Calculated properties

am-In2O3, In atom (bonded to 6 O; 3.20 Å from the defect) at interstitial H (charge +1; as a hydroxyl; nearest metals In at 2.6 Å, In at 2.6 Å, In at 2.6 Å, In at 2.7 Å and In at 2.8 Å) by r2SCAN meta-GGA (remark: such values missed their lab check, which had only other elements; a learned potential made the glass) -> quadrupole coupling C_Q of ¹¹⁵In 193 MHz, field-gradient asymmetry η 0.20
[Zr(C2H3O3)(OH)(H2O)5]2+ in water, dodecahedral, singlet, ligand bound by 1 alcohol OH and 1 carboxyl O, protonated at coordinated alcohol O; ligand, in any protonation state: glycolate by ωB97M-V/SMD//B3LYP-D4 with no outer waters -> Wiberg bond order from Zr to the ligand's carboxyl O 0.56, Wiberg bond order from Zr to the ligand's alcohol OH 0.35, Wiberg bond order from Zr to hydroxide 0.94, lowest Wiberg bond order from Zr to water 0.29, highest Wiberg bond order from Zr to water 0.36
bond cleavage in NH3* to yield NH2* and H* on Mo(110) with an acetylacetonate adlayer of 2.3 ligands nm⁻², 1.75 nm² cell, acac: acetylacetonate by harmonic transition-state theory on optB88-vdW//rev-vdW-DF2 (remark: the same calculation in rev-vdW-DF2 missed its lab check on clean surfaces' barriers; the layer has a lower arrangement that the search missed) -> log10 of the forward rate constant in s⁻¹ (200 °C) 3.4, log10 of the forward rate constant in s⁻¹ (300 °C) 5.1, log10 of the forward rate constant in s⁻¹ (400 °C) 6.3
reaction AlH(CH3)2I* → AlH(CH3)I* + CH3* on Al/Cu-terminated θ-CuAl2(101) by harmonic transition-state theory on rev-vdW-DF2 (remark: this method missed its lab check on barriers; a bond is so stretched that an adsorbate may be little more than its pieces; the surface itself rearranges; the barrier may be far too high, as the path may not begin at the reactant's lowest pose) -> log10 of the forward rate constant in s⁻¹ (200 °C) 3.1, log10 of the forward rate constant in s⁻¹ (300 °C) 4.6, log10 of the forward rate constant in s⁻¹ (400 °C) 5.7
densified non-crystalline SiO2, reaction Si-O + HCl → Si-Cl + H-O of one molecule with one Si-O bond, at one 1.62 Å bond picked as typical, with the attacked Si bonded to 4 O, and the leaving O to 2 Si at an angle of 139° to the bond, in the product by r2SCAN+rVV10 (remark: the glass is a bond-switching model; the attacked bond doesn't fully break) -> Bader charge of the attacked Si 3.23 e, Bader charge of the leaving O -1.56 e, Bader charge of the molecule's Cl -0.76 e, Bader charge of the transferred H 0.70 e
AlN, titanium interstitial, charge +2, 2 unpaired electrons by HSE06 hybrid DFT -> on-site force constant of Ti (softest direction) 22.1 eV/Å², on-site force constant of Ti (intermediate direction) 26.1 eV/Å², on-site force constant of Ti (stiffest direction) 26.1 eV/Å²
cleavage of the Si–O bond by HF in water for the Si(OH)2F-OSi(OH)3 cluster model of SiO2, 4 further explicit waters, etchant at 1 mol/L, an alternative to the lowest path found, associative path by LC-ωPBE-D3(BJ)/SMD//B3LYP-D4 (remark: this method missed its lab check) -> Gibbs energy barrier at 25 °C (largest rise from the reactants or any minimum reached first) 45.6 kJ/mol
Si3H8* → SiH3SiHSiH3* + H* on the Sc/Si-terminated ScSi(010) surface (lattice constants c < a < b) by rev-vdW-DF2 (remark: this method missed its lab check; it probably has a faster way to split) -> activation barrier from the adsorbed reactant 0.49 eV, energy of the transition state relative to the gas-phase reactant -1.78 eV
CH3C(O)2CHC(CH)O* + O* → CH3C(O)2CHC(C)O* + OH* on Ir(100) by RPBE//rev-vdW-DF2 -> activation barrier from the separately adsorbed reactants 1.10 eV
low-density amorphous InGaZnO4 (5.24 g/cm³), O atom (bonded to 2 In and 1 Zn; 3.68 Å from the defect) at an O vacancy with one H 2.1 Å away (charge -1; as H on metal; the missing O was bonded to 2 Ga and 1 Zn; the metals nearest to the vacant site are Ga at 1.4 Å, Ga at 1.4 Å, Zn at 1.9 Å, Ga at 3.8 Å and In at 3.8 Å) by r2SCAN meta-GGA (remark: not checked against measurements; a learned potential made the glass; metals trap two of the electrons, and in HSE06 such forms are almost never as stable as charge +1; without the cell's charged background, about 0.2 eV higher per unit of positive charge; with the core hole its sign may differ) -> initial-state O 1s binding-energy shift (relative to its element's mean in the defect-free film) -0.23 eV, initial-state O 1s binding-energy shift (relative to the same atom without the defect) -0.01 eV
a-InGaO (In:Ga = 1:5), O atom (bonded to 3 Ga; 2.71 Å from the defect) at an O vacancy holding one H (charge +1; as H on metal; the missing O was bonded to 1 In and 2 Ga; nearest metals Ga at 1.6 Å, Ga at 2.0 Å, In at 2.5 Å, Ga at 3.3 Å and Ga at 3.6 Å) by r2SCAN meta-GGA (remark: not checked against measurements; a learned potential made the glass; without the cell's charged background, about 0.2 eV higher per unit of positive charge; with the core hole its sign may differ) -> initial-state O 1s binding-energy shift (relative to its element's mean in the defect-free film) -0.53 eV, initial-state O 1s binding-energy shift (relative to the same atom without the defect) 0.14 eV
single Sb atom adsorbed on Al(110) by transition-state theory on RPBE with r2SCAN+rVV10's prefactor (remark: the same calculation in r2SCAN+rVV10 missed its lab check on barriers; the prefactor is assumed, and may be tenfold off) -> rate per path of exchange with a surface atom (25 °C) 4.5 s⁻¹, rate per path of exchange with a surface atom (100 °C) 850 s⁻¹, rate per path of exchange with a surface atom (250 °C) 340000 s⁻¹, rate per path of exchange with a surface atom (400 °C) 9.4e+06 s⁻¹
one C atom on free-standing graphene with a four-atom hole (one C and its three neighbours), where it lands by r2SCAN+rVV10 (remark: bonds of the sheet break open) -> distance from the sheet's mid-plane 0.01 Å, Bader charge of C -0.33 e, magnetic moment in the PAW sphere of C 0.52 μB, shortest distance from the guest C to the sheet's C 1.36 Å, largest displacement of an atom of the sheet 0.36 Å, net spin moment 1 μB
gaseous PdCl2(PMe3), name: dichloro(trimethylphosphine)palladium by G0W0@ωB97X-D3(BJ)//ωB97X-D3(BJ) (remark: not checked against measurements) -> binding energy of occupied level 7 (counted from the highest, with levels of like energy grouped) 11.7 eV, binding energy of occupied level 8 (counted from the highest, with levels of like energy grouped) 12.1 eV, binding energy of occupied level 9 (counted from the highest, with levels of like energy grouped) 12.6 eV, binding energy of occupied level 10 (counted from the highest, with levels of like energy grouped) 13.0 eV, binding energy of occupied level 11 (counted from the highest, with levels of like energy grouped) 13.2 eV, binding energy of occupied level 12 (counted from the highest, with levels of like energy grouped) 13.4 eV
HfO2 (Pca21), N on O's site next to Sc on Hf's site, charge +3, at a 3-fold site of O, C1 symmetry, local vibrational mode: the highest of 2 by PBEsol at r2SCAN's lattice (remark: its lab check passed, but had no case like this) -> harmonic wavenumber 1098 cm-1
clean h-La2O3(0001) surface, Cl atom (in Cl3Si; bonded to Si, and to La of the surface; one of 3 alike) of reacted SiCl4 (split into Cl3Si (on La and O) and Cl (on La)), coverage 0.83 per nm² by r2SCAN ΔSCF on r2SCAN+rVV10 geometries (remark: its lab check passed, but had no case like this; other products may be lower; a little less sure, as it converged slowly) -> core-level Cl 2p3/2 binding energy (from the vacuum level of the adsorbate-free surface, calibrated to one measured line) 205.32 eV
MgAl2O4 spinel (Fd-3m, no. 227), argon interstitial by G0W0@r2SCAN + r2SCAN relaxation energies (remark: a lower state may be missing; the carriers may be the host's own; the host's gap may be too narrow; the carriers probably lie mostly on the host's atoms; not converged with the cell's size; not checked against measurements) -> transition level above valence band (+2/+1) 3.24 eV
gaseous GaFI, name: fluoroiodogallium by binary-encounter-Bethe (BEB) theory on Hartree-Fock orbitals with an ωB97M-V threshold (remark: this method missed its lab check) -> peak total electron-impact ionization cross section 8.61 Å²
the reaction Ni(iPr-dad)2* → Ni(iPr-dad)* + iPr-dad* on Al-terminated Ni2Al3(10-11), iPr-dad: 1,4-diisopropyl-1,4-diazabutadiene by harmonic transition-state theory on RPBE//rev-vdW-DF2 (remark: the surface itself rearranges; the path may rise further; only an estimate, as no saddle converged) -> log10 of the backward rate constant in s⁻¹ (300 °C, per site at unit coverages) -27.6
V_O–2F complex near the o-Hf0.5Zr0.5O2(100)/a-Al2O3 interface, 0.0 Å into the amorphous Al2O3 from interface 1 by HISS (remark: one site in one model; a metastable level in HSE06; the glass itself may hold the carrier; the same calculation in HSE06 missed its lab check) -> transition level above valence band of orthorhombic Hf0.5Zr0.5O2 (0/-1) 6.25 eV, transition level above valence band of orthorhombic Hf0.5Zr0.5O2 (-1/-2) 6.14 eV
Cu2Al3 (P-3m1, no. 164), substrate-free layer, 2.91 nm thick, parallel to the (10-10) plane, 25 atomic layers, both faces Al-terminated by r2SCAN meta-GGA (remark: this method missed its lab check on elements' work functions) -> work function 4.43 eV
β-Si3N4(0001) with 6.0 NH2 and 6.0 NH per nm², reaction N-SiH2(NH2)* + NH3 → N-SiH(NH2)2* + H2 (co-reactant's ligand exchange; following N-H* + SiH2(NEt2)2 → N-SiH2(NEt2)* + HNEt2 and then N-SiH2(NEt2)* + NH3 → N-SiH2(NH2)* + HNEt2; the grafted Si is bonded to one NH of the surface), 1.50 nm² cell by transition-state theory on HSE06-D3(BJ)//r2SCAN+rVV10 with a ωB97M-V cluster correction (remark: r2SCAN+rVV10 missed its lab check on barriers) -> log10 of the rate constant of crossing the barrier in s⁻¹ (from the adsorbed state, 300 °C) -2.5, log10 of the rate constant of crossing the barrier in s⁻¹ (from the adsorbed state, 400 °C) -0.5
gaseous TiH3Cl, name: chlorotrihydridotitanium by binary-encounter-Bethe (BEB) theory on G0W0 levels//ωB97X-D3(BJ) (remark: not checked against measurements) -> total electron-impact ionization cross section at 100 eV 8.17 Å², total electron-impact ionization cross section at 200 eV 6.41 Å², total electron-impact ionization cross section at 500 eV 3.74 Å², total electron-impact ionization cross section at 1000 eV 2.26 Å²
DB_As (back bonds to two Ga) near the interface between Al2O3 and (001)-oriented GaAs with As termination, 0.7 Å into the GaAs from interface 1, the upper As-terminated (001) face of GaAs against Al2O3, total charge 0, reaction: among the atoms of As• + HCl, a step that breaks Cl-H and forms As-H and Al-Cl by r2SCAN+rVV10 (remark: one path at one site in one model; a more direct path may be much lower; not checked against measurements) -> energy of the transition state relative to the neutral dangling bond alone and HCl in the gas 0.45 eV